[r2SCAN meta-GGA] tetragonal Au7GeBi2 in P-4m2, #115: hyperbolic bandwidth = 0.00 eV, absorptive part ε_2 of the interband dielectric function averaged from 800 to 2500 nm = 75
[r2SCAN meta-GGA] Ca3Pd7Ge4 in C2/m: hyperbolic bandwidth = 0.00 eV, absorptive part ε_2 of the interband dielectric function averaged from 800 to 2500 nm = 42
[r2SCAN meta-GGA] orthorhombic Sr2Pd2In in Immm, #71: hyperbolic bandwidth = 0.00 eV, absorptive part ε_2 of the interband dielectric function averaged from 800 to 2500 nm = 30
[r2SCAN meta-GGA] orthorhombic LiPd6Be5 in Immm, #71: hyperbolic bandwidth = 0.00 eV, absorptive part ε_2 of the interband dielectric function averaged from 800 to 2500 nm = 26
[r2SCAN meta-GGA] tetragonal SrIrSn2Ge in I4mm, #107: hyperbolic bandwidth = 0.00 eV, absorptive part ε_2 of the interband dielectric function averaged from 800 to 2500 nm = 33
[r2SCAN meta-GGA] tetragonal CrNi9Si2 in P4/mmm, #123: hyperbolic bandwidth = 0.00 eV, absorptive part ε_2 of the interband dielectric function averaged from 800 to 2500 nm = 58
[r2SCAN meta-GGA] orthorhombic MgPt2In in Pmm2, #25: hyperbolic bandwidth = 0.00 eV, absorptive part ε_2 of the interband dielectric function averaged from 800 to 2500 nm = 21
[r2SCAN meta-GGA] rhombohedral Sc8Te4Se3S in R-3m, #166: hyperbolic bandwidth = 0.05 eV, absorptive part ε_2 of the interband dielectric function averaged from 800 to 2500 nm = 22
[r2SCAN meta-GGA] CoCu3Be4 in P4/mmm: hyperbolic bandwidth = 0.00 eV, absorptive part ε_2 of the interband dielectric function averaged from 800 to 2500 nm = 41
[r2SCAN meta-GGA] trigonal LaYRh2Ga2 in P-3m1, #164: hyperbolic bandwidth = 0.00 eV, absorptive part ε_2 of the interband dielectric function averaged from 800 to 2500 nm = 35
[r2SCAN meta-GGA] orthorhombic Sc6IrAl5 in Cmmm, #65: hyperbolic bandwidth = 0.00 eV, absorptive part ε_2 of the interband dielectric function averaged from 800 to 2500 nm = 33
[r2SCAN meta-GGA] La2PtSi in Amm2: hyperbolic bandwidth = 0.00 eV, absorptive part ε_2 of the interband dielectric function averaged from 800 to 2500 nm = 34